At the PBEsol level, AlAg$_4$ (No. 71) shows an elastic Debye temperature of 247.5 K.